Computed values

tetragonal CaTiIrAl [P-42m] was studied in DFT (r2SCAN), where its ΔE relative to the F-43m configuration equals 76.25 meV atom⁻¹.

tetragonal TiCoNiAl [P4222] was studied in optB86b-vdW (remark: doubtful: it includes the strain energy of another functional's geometry), where its ΔE relative to the F-43m configuration equals 78.48 meV atom⁻¹.

Within MACE-MPA-0 (machine-learned potential), tetragonal ZrRuCoGa [P42/mmc] is found to have a ΔE relative to the F-43m configuration of 9.636 meV atom⁻¹.

Within SCAN, tetragonal ZrAuIn [P-42m] (remark: doubtful: it includes the strain energy of another functional's geometry) is found to have a ΔE relative to the F-43m configuration of 266.7 meV atom⁻¹.

tetragonal VCoGe [P4/nmm] was studied in RPA@r²SCAN, where its ΔE relative to the F-43m configuration equals 386.3 meV atom⁻¹.

Within SCAN, cubic IrRhZnAl [P-43m] (remark: doubtful: it includes the strain energy of another functional's geometry) is found to have a ΔE relative to the F-43m configuration of -8.058 meV atom⁻¹.

Within DFT (r2SCAN), tetragonal NaSrHfNbO6 [P42/mmc] is found to have a ΔE relative to the F-43m configuration of 6.092 meV atom⁻¹.

PdAgZnAl [P42/mmc] was studied in hybrid DFT (HSE06) (remark: doubtful: it includes the strain energy of another functional's geometry), where its ΔE relative to the F-43m configuration equals 2.303 meV atom⁻¹.

tetragonal HfPtCuIn [P4/nmm] was studied in DFT (r2SCAN) (remark: doubtful), where its ΔE relative to the F-43m configuration equals 56.14 meV atom⁻¹.

Within PET-MAD-S 1.6 (machine-learned potential), tetragonal TaTcIrAl [P4/nmm] is found to have a ΔE relative to the F-43m configuration of 35.97 meV atom⁻¹.

AuSnSb [P4222] was studied in hybrid DFT (HSE06) (remark: doubtful: it includes the strain energy of another functional's geometry), where its ΔE relative to the F-43m configuration equals 21.38 meV atom⁻¹.

tetragonal NbCoNiAl [P4/nmm] was studied in MS-B86bl (remark: doubtful: it includes the strain energy of another functional's geometry), where its ΔE relative to the F-43m configuration equals -33.90 meV atom⁻¹.